Simulation summary

Bi$_{2}$Sb$_{2}$SeTe$_{2}$S$_{3}$, isolated sheet / revPBE+D3(BJ) (remark: doubtful: it includes the strain energy of another functional's geometry) / mixing energy relative to isostructural Bi$_{2}$Sb$_{2}$SeTe$_{5}$ and Bi$_{2}$Sb$_{2}$SeS$_{5}$ sheets -1.370 meV/atom